Pb2ThS4 in I-42d; r2SCAN+rVV10; ΔE_f -1.3 eV atom⁻¹
Ba2HgO3 in Immm; r2SCAN+rVV10 (remark: without LO-TO splitting); highest-frequency Γ mode without LO–TO splitting 438 cm-1